Calculated properties

We ran r²SCAN on an ordered alloy with Sn substituting for 1 of 8 Ge atoms in germanium in Fd-3m (neutral Ge7Sn supercell, space group P-43m, (111)[11-2] shear, all other stress components relaxed) and found that its distance between the Ge-Sn neighbours that the load stretches most (at 17.5% shear strain) is 2.637 Å, its distance between the Ge-Sn neighbours that the load stretches most (at 21% shear strain) is 2.644 Å, its distance between the Ge-Sn neighbours that the load stretches most (at 24.5% shear strain) is 2.655 Å, its distance between the Ge-Sn neighbours that the load stretches most (at 28% shear strain) is 2.668 Å, its distance between the Ge-Sn neighbours that the load stretches most (at 31.5% shear strain) is 2.681 Å and its distance between the Ge-Sn neighbours that the load stretches most (at 35% shear strain) is 2.695 Å.